{"formula": "CsK3LaBi3S8", "sg": "R-3m", "xc": "G0W0 with spin-orbit coupling", "computed bandgap [eV]": 2.2}
{"formula": "KAgCuNbSe4", "sg": "Ama2, no. 40", "xc": "r²SCAN+rVV10", "computed bandgap [eV]": 1.6}
{"formula": "ZnW6O12", "sg": "R-3", "xc": "r²SCAN", "computed bandgap [eV]": 1.4}
{"formula": "Rb12As4Se11", "sg": "P1", "xc": "HSE06+D3", "computed bandgap [eV]": 1.6}
{"formula": "PtSiS", "sg": "P2_13, no. 198", "xc": "HSE06", "computed bandgap [eV]": 2.0}
{"formula": "K2H(NH2)", "sg": "Pnna, no. 52", "xc": "HSE06", "computed bandgap [eV]": 3.9}
{"formula": "Al4IrF15", "sg": "R-3c", "xc": "HSE06", "computed bandgap [eV]": 4.9}
{"formula": "Mg10Ni5Sc4O21", "sg": "C2/m, no. 12", "xc": "HSE06", "computed bandgap [eV]": 5.0}